DFT results

rev-vdW-DF2 run on Ni(111) (clean surface), ordered monolayer of the amine C12H27N (R-NH2 → RNH2*, R = dodecyl), 4.81 molecules per nm², 1 per cell (remark: this kind of calculation missed its lab check) finished: monolayer thickness (from the uncoated surface's top atom to the molecules', not counting H) = 15.4 Å
rev-vdW-DF2 run on 4H-SiC(0001) with one OH on every top-layer Si atom, ordered monolayer of the aminosilane C16H34F3NSi (O-H* + R-SiMe2(NMe2) → O-SiMe2R* + HNMe2, R = 12,12,12-trifluorododecyl), 2.44 molecules per nm², 1 per cell (remark: this kind of calculation missed its lab check; on the hexagonally stacked one of this polytype's two terraces) finished: monolayer thickness (from the uncoated surface's top atom to the molecules', not counting H) = 10.4 Å
rev-vdW-DF2 run on Rh(111) (clean surface), ordered monolayer of the phosphonic acid C18H39O3P (R-PO(OH)2 → RPO3H* + ½ H2, R = octadecyl), 4.6 molecules per nm², 2 per cell (remark: this kind of calculation missed its lab check) finished: monolayer thickness (from the uncoated surface's top atom to the molecules', not counting H) = 22.1 Å
rev-vdW-DF2 run on Al(111) (clean surface), ordered monolayer of the phosphonic acid C18H39O3P (R-PO(OH)2 → RPO3H* + ½ H2, R = octadecyl), 4.84 molecules per nm², 1 per cell (remark: this kind of calculation missed its lab check) finished: monolayer thickness (from the uncoated surface's top atom to the molecules', not counting H) = 22.0 Å
rev-vdW-DF2 run on Ta(110) (clean surface), ordered monolayer of the phosphonic acid C6H2F5O3P (R-PO(OH)2 → RPO3H* + ½ H2, R = pentafluorophenyl), 3.72 molecules per nm², 2 per cell (remark: this kind of calculation missed its lab check) finished: monolayer thickness (from the uncoated surface's top atom to the molecules', not counting H) = 8.5 Å
rev-vdW-DF2 run on bare Ti(0001), ordered monolayer of the phosphonic acid C4H11O3P (R-PO(OH)2 → RPO3H* + ½ H2, R = butyl), 3.37 molecules per nm², 1 per cell (remark: this kind of calculation missed its lab check; r2SCAN+rVV10's magnetism here may be an artefact; a packing that reacted further is lower, so the layer may not last; without spin, though the layer may be magnetic) finished: monolayer thickness (from the uncoated surface's top atom to the molecules', not counting H) = 6.2 Å
rev-vdW-DF2 run on pristine TiN(100), ordered monolayer of the thiol C6H5F9S (R-SH → RS* + ½ H2, R = 1H,1H,2H,2H-perfluorohexyl), 2.8 molecules per nm², 1 per cell (remark: this kind of calculation missed its lab check) finished: monolayer thickness (from the uncoated surface's top atom to the molecules', not counting H) = 8.4 Å